Calculated properties

DFT (r2SCAN) gives the (10-11) face of Nb2O3 [R-3] (12.5 Å thick layer) an EA of 4.0 eV.
GW (G₀W₀@r²SCAN) gives delafossite LaCuO2 [R-3m] a threshold energy for strong absorption (10 per micrometer) of 3.776 eV, a reflectance at 589 nm of 14.70 %, an index of refraction n for 589 nm light of 2.243, an absorption index k at 589 nm of 0.000, an index of refraction n for 193 nm light of 2.059 and an absorption index k at 193 nm of 0.701.
rev-vdW-DF2 predicts that a film, in (10-10) orientation, of BaO (~8 Å thick) has an EA of 1.6 eV.
DFT (PBEsol) predicts that the point defect Pb_Al (site 3 of 3) in Ga4Al3P4As3 [R3m] (on 1 of 9 sublattice sites) (remark: doubtful: the k-mesh, or the interpolation on it, may be too coarse) has a total spin moment ms of the cell of 0.240 μB and a maximum spin magnetic moment on a single atom of 0.028 μB.
r²SCAN+rVV10 predicts that the point defect Ir_Pt in TiTaPtAl3 [Amm2] (on 1 of 6 sublattice sites) has a substitution energy E_sub of 0.6 eV.
DFT (r2SCAN) gives Ru3Co3Ge2Si4 [Amm2] a length of lattice vector a of 5.804 angstrom, a lattice parameter b of 4.094 angstrom and a cell length c of 12.20 angstrom.
hybrid DFT (HSE06) predicts that the neutral point defect C_i in LaZrN2 [R-3m] (supercell of 28 atoms) has an average DOS within approximately ±0.4 eV of the Fermi level of 0.206 states/eV per atom.
r²SCAN+rVV10 predicts that the (1 1 0) face of KAgC2 [P4/mmm] (12.0 Å thick layer) has a specific surface energy of 0.2 J/m^2.
PET-OMat-S (machine-learned potential) gives the point defect Ag_Mg in KMgTlSiTe4 [I222] (on 1 of 4 sublattice sites) a substitution energy E_sub of 1.7 eV.
hybrid DFT (HSE06) gives the point defect Cd_Ag in Pt2AuAg3 [P-3m1] (on 1 of 18 sublattice sites) an average DOS within approximately ±0.4 eV of the Fermi level of 0.317 states/eV per atom.
r²SCAN+SOC gives the neutral point defect Mg_Ir in MgYIr4 [F-43m] (24-atom cell, μi = μi(pure element)) a formation energy E_f of 0.1 eV.
DFT (PBEsol) gives the (110) surface of Sc5Pt4Ga [P4/mmm] (7.0 Å film) a specific surface energy of 1.4 J/m^2.
SOGGA predicts that the (10-10) face of La6RhSn2 [P-62m] (22.0 Å thick layer) (remark: doubtful: it includes the strain energy of another functional's geometry) has a specific surface energy of 1.0 J/m^2.
DFT-LDA gives the neutral point defect V_P in La3NPBi [P21/m] (supercell of 24 atoms) an average DOS within approximately ±0.4 eV of the Fermi level of 0.396 states/eV per atom.
optB88-vdW predicts that a nanosheet of LiH2N [C2/c] (number of layers: 2) has a valence band maximum below the vacuum level of 4.5 eV.
optB88-vdW gives a neutral Te vacancy (site 2 of 2) in La8PtAs3Te4 [R-3m] (32-atom cell, from the pure elements) (remark: doubtful: it includes the strain energy of another functional's geometry) a formation energy E_f of 4.1 eV.